DFT results

We ran r2SCAN on a substitutional manganese impurity at the ruthenium site in Ba2MgRuO6 in #225 (substitution level 1/4) (remark: not the ground state) and found that its near-Fermi-level density of states (DOS, window half-width ≈ 0.4 eV) is 0.408 states/eV per atom, its spin polarization around the Fermi energy is 74.34 %, its total spin moment per cell is 7 μ_B and its largest atomic spin magnetic moment is 2.464 μ_B. When neutral zinc on the platinum site in SrMgPt2Zn in #119 (25-atom supercell) is calculated with SCAN+rVV10, the near-Fermi-level density of states (DOS, window half-width ≈ 0.4 eV) is 0.371 states/eV per atom. We ran PBEsol on a substitutional platinum impurity at the hafnium site in B1 HfC (substitution level 1/16) and found that its near-Fermi-level density of states (DOS, window half-width ≈ 0.4 eV) is 0.149 states/eV per atom. We ran r2SCAN on Al substituting for In in SrIr2In2 in I4/mmm (1 in 10) and found that its near-Fermi-level density of states (DOS, window half-width ≈ 0.4 eV) is 0.492 states/eV per atom. We ran HSE12s on O substituting for N (site 2 of 2) in Hf4InN3 in P63/mmc (1 in 18) and found that its near-Fermi-level density of states (DOS, window half-width ≈ 0.4 eV) is 0.239 states/eV per atom. We ran r2SCAN on Zr10IrSb5 in #5 and found that its near-Fermi-level density of states (DOS, window half-width ≈ 0.4 eV) is 0.728 states/eV per atom. We ran AM05 on a substitutional tin impurity at the indium site (site 3 of 5) in In5N3P2 in #8 (substitution level 1/15) and found that its near-Fermi-level density of states (DOS, window half-width ≈ 0.4 eV) is 0.085 states/eV per atom. We ran SOGGA on a neutral vacancy on the palladium sublattice (next to 3 As, 8 Pd and 2 Pt) in PtPd8As2 in #2 (33-atom supercell) and found that its near-Fermi-level density of states (DOS, window half-width ≈ 0.4 eV) is 0.718 states/eV per atom. When TaNb3C2N2 in P-6m2 is calculated with HSE06, the near-Fermi-level density of states (DOS, window half-width ≈ 0.4 eV) is 0.322 states/eV per atom. We ran mBEEF on neutral nickel on the scandium site (6-fold site) in Sc3Ni4P4 in #12 (33-atom supercell) and found that its near-Fermi-level density of states (DOS, window half-width ≈ 0.4 eV) is 0.397 states/eV per atom. When Sc2PSe in Pmmn is calculated with HSEsol, the near-Fermi-level density of states (DOS, window half-width ≈ 0.4 eV) is 0.298 states/eV per atom. We ran r2SCAN on Ru5Pt in P-62m and found that its near-Fermi-level density of states (DOS, window half-width ≈ 0.4 eV) is 0.906 states/eV per atom. When W substituting for Zr (16-fold site) in Zr4CuN2 in P21/m (1 in 16) is calculated with HSE06, the near-Fermi-level density of states (DOS, window half-width ≈ 0.4 eV) is 0.296 states/eV per atom. When a neutral Hf vacancy in HfTaFe4 in F-43m (24-atom cell) is calculated with r2SCAN, the near-Fermi-level density of states (DOS, window half-width ≈ 0.4 eV) is 0.599 states/eV per atom, the spin polarization around the Fermi energy is 1.39 % and the largest atomic spin magnetic moment is 2.548 μ_B. When Y2Fe2CSn2 in C2/m is calculated with HSE06, the near-Fermi-level density of states (DOS, window half-width ≈ 0.4 eV) is 0.378 states/eV per atom. When a neutral Mo vacancy (next to 8 W) in TaW3Mo4 in Pmmm (32-atom cell) is calculated with r2SCAN, the near-Fermi-level density of states (DOS, window half-width ≈ 0.4 eV) is 0.485 states/eV per atom.